With hybrid DFT (HSE06), we obtain for cubic HfRuTe (#216) a calculated least direct gap of 0.75 eV.

With hybrid DFT (HSE06), we obtain for triclinic AgInZrF8 (#2) a calculated least direct gap of 4.98 eV, a calculated band gap with spin-orbit coupling of 4.84 eV, a density of 5.68 g/cm³ and an energy above competing phases of 30 meV/atom.

Calculations on rhombohedral Sb2O3(SO4)2 (#155) with hybrid DFT (HSE06) yield a calculated least direct gap of 4.18 eV and a calculated band gap with spin-orbit coupling of 4.15 eV.

Calculations on tetragonal Ba3CoO5 (#130) with r2SCAN+rVV10 yield a calculated least direct gap of 0.83 eV.